Simulation summary

Compound & System & Theory & Remark & Energy of the initial state relative to the neutral passivated site alone and H2O in the gas [eV] & Energy of the transition state relative to the neutral passivated site alone and H2O in the gas [eV] & Energy of the final state relative to the neutral passivated site alone and H2O in the gas [eV] \\
\hline
a Ga dangling bond (backed by three N) near the interface of SiO2 on the polar faces of GaN & 0.7 Å into the GaN from interface 1, the Ga face, (0001), of GaN against SiO2, total charge 0, reaction: Ga-Cl + H2O → Ga-OH + HCl & RPBE & one path at one site in one model; not checked against measurements & -0.35 & 1.62 & 1.30 \\